Simulation summary

When CuBTe2 in No. 164 is calculated with HSE06+D3, the total magnetic moment per atom is 0.00 μ_B/atom.